Computed values

- FeTaS2Te2 (P-6m2): SCAN (remark: doubtful: it includes the strain energy of another functional's geometry) formation energy -0.22 eV per atom
- ordered ScIn0.5Ga0.5O3 (R3, No. 146), -2% [0001] uniaxial strain: GGA-PBEsol me* 0.39 m0
- Ti3C2Ge (P63/mmc, No. 194): PET-OMat-S (machine-learned potential) formation energy -0.89 eV per atom
- ordered Mg0.5Zn0.5O (R3m, No. 160), at 6 GPa: GGA-PBEsol me* 0.25 m0
- Pd3Bi2Te2 (R-3m): SevenNet-l3i5 (machine-learned potential) arithmetic mean of the Voigt and Reuss shear moduli 23.12 GPa, E_Hill 62.84 GPa, elastic modulus C11 98.10 GPa, elastic modulus C12 59.93 GPa, elastic modulus C13 55.95 GPa, elastic modulus C33 135.8 GPa
- Sr2IrO2S2 (Imm2, No. 44): vdW-DF-C09 formation energy -1.74 eV per atom
- ordered PbS0.2Te0.8 (I4/mmm, No. 139), +1.5% [100] uniaxial strain: GGA-PBE strain energy per atom 1.091 meV atom⁻¹, uniaxial stress (tension positive) 0.698 GPa
- Ga3PAs2 (P3m1): GGA-PBEsol mean atomic volume 21.8 Å³/atom
- GaAlNSb (P3m1, No. 156): r2SCAN+SOC (remark: doubtful: it includes the strain energy of another functional's geometry) formation energy -0.12 eV per atom
- Al5NP2As2 (R3m, No. 160): LDA (remark: doubtful: it includes the strain energy of another functional's geometry) formation energy -0.58 eV per atom
- CuI (P4/nmm, No. 129), +2% [110] uniaxial strain: PBE+D3(BJ) lowest optical phonon frequency at Γ (imaginary shown as negative) 14.93 cm⁻¹
- GeSb2S2Te2 (Cm, No. 8): LAK (remark: doubtful: it includes the strain energy of another functional's geometry) formation energy -0.05 eV per atom